Formula & Method & Remark & Result \\
\hline
free-standing monolayer 2H-MoSe2 & r2SCAN+rVV10+SOC & such values missed their lab check & energy of the top of the valence band, referenced to the vacuum level -5.48 eV \\
Si(111), with one Cl on each top Si atom & r2SCAN+rVV10 & a thin slab's edges, which may be those of its other face & vacuum-aligned VBM energy -5.92 eV; conduction band edge position with respect to the vacuum level -4.73 eV \\